With Boltzmann equation in r2SCAN, we obtain for KBaPO$_4$ in Pnma a share of the lattice thermal conductivity that is tunnelling between modes at 300 K by the Boltzmann equation in r2SCAN of 25.00 %, a ratio of the best direction's lattice thermal conductivity to the worst's at 300 K by the Boltzmann equation in r2SCAN of 1.15, a lattice thermal conductivity in its worst direction at 300 K by the Boltzmann equation in r2SCAN of 1.08 W/(m K), a mean width of the phonons, as a share of their frequency, at 300 K by the Boltzmann equation in r2SCAN of 3.90 % and a mean lattice thermal conductivity in r2SCAN at 300 K of 1.18 W/(m K).

With Boltzmann equation in r2SCAN+rVV10, we obtain for MgTe in F-43m a share of the lattice thermal conductivity that is tunnelling between modes at 300 K by the Boltzmann equation in r2SCAN of 0.73 %, a ratio of the best direction's lattice thermal conductivity to the worst's at 300 K by the Boltzmann equation in r2SCAN of 1.00, a lattice thermal conductivity in its worst direction at 300 K by the Boltzmann equation in r2SCAN of 15.24 W/(m K), a mean width of the phonons, as a share of their frequency, at 300 K by the Boltzmann equation in r2SCAN of 0.83 % and a mean lattice thermal conductivity at 300 K by the Boltzmann equation in r2SCAN of 15.24 W/(m K).

Calculations on corundum-type Mg$_4$Nb$_2$O$_9$ with Boltzmann equation in r2SCAN+rVV10 yield a share of the lattice thermal conductivity that is tunnelling between modes at 300 K by the Boltzmann equation in r2SCAN of 7.56 %, a ratio of the lattice thermal conductivity in r2SCAN with dispersion forces at 300 K in the best direction to that in the worst of 1.05, a lattice thermal conductivity in r2SCAN with dispersion forces at 300 K in the worst direction of 8.05 W/(m K), a mean width of the phonons, as a share of their frequency, in r2SCAN with dispersion forces at 300 K of 1.7 % and a mean lattice thermal conductivity at 300 K by the Boltzmann equation in r2SCAN of 8.19 W/(m K).

With Boltzmann equation in r2SCAN+rVV10, we obtain for AgCd$_2$AlTe$_4$ in I$\bar{4}$2m a share of the lattice thermal conductivity that is tunnelling between modes at 300 K by the Boltzmann equation in r2SCAN of 4.00 %, a ratio of the lattice thermal conductivity in r2SCAN with dispersion forces at 300 K in the best direction to that in the worst of 1, a lattice thermal conductivity in r2SCAN with dispersion forces at 300 K in the worst direction of 2.11 W/(m K), a mean width of the phonons, as a share of their frequency, in r2SCAN with dispersion forces at 300 K of 2.7 % and a mean lattice thermal conductivity at 300 K by the Boltzmann equation in r2SCAN of 2.11 W/(m K).